Simulation summary

We ran DFT-r2SCAN on Cu2 Ni1 Pd3 in No. 164 and found that its formation energy is -0.07 eV per atom.
When Br1 Li1 Mn1 S1 in No. 31 is calculated with r2SCAN+U+rVV10, the formation energy is -1.36 eV per atom.
When CoRh in P63/mmc is calculated with DFT-r2SCAN, the ρ is 10.64 g/cm³, the cohesive energy of the solid is 5.05 eV per atom and the electronic density of states at the Fermi level N(E$_F$) is 0.783 per eV per atom.
We ran DFT-r2SCAN on B24 Li1 Mn2 Si4 in No. 1 and found that its magnetic moment per atom is 0.00 Bohr magnetons per atom.
We ran DFT-r2SCAN on the (001) facet of Mn8 Sn5 Ti7 in No. 87 and found that its surface energy γ is 1.45 J/m².
We ran r2SCAN+U+rVV10 on Bi2 Ni1 O5 in No. 139 and found that its maximum atomic magnetic moment μ$_{max}$ is 1.58 μB, its μ_0M_s is 0.00 T, its absolute value of the spin polarization at E$_F$ is 0.00 % and its energy of the lowest non-ferromagnetic order relative to the ferromagnetic state is -37 meV per magnetic atom.
When Ir1 S4 Zr1 in No. 6 is calculated with r2SCAN+rVV10, the magnetic moment per atom is 0.00 Bohr magnetons per atom.
We ran DFT-r2SCAN on Nb7 O9 V2 in No. 123 and found that its formation energy is -2.19 eV per atom.
We ran r2SCAN+U+rVV10 on Cr1 Mn2 S6 Sb1 in No. 8 and found that its atomic volume is 20.0 Å3/atom.
When InAlO3 in P31c (no spin) is calculated with r2SCAN+U, the formation energy is -2.60 eV per atom.
We ran r2SCAN+rVV10 on Al2 H4 Li3 in No. 166 (spin polarisation off) and found that its atomic volume is 9.6 Å3/atom.
We ran DFT-r2SCAN on V6Fe12Ga5Ge in Cmmm (transition: Néel) and found that its energy of the spin-disordered state relative to the magnetically ordered state is 129 meV per spin, its fraction of the local moment magnitude retained in the spin-disordered state is 81 % and its pressure change ΔP induced by magnetic disorder is -2.8 GPa.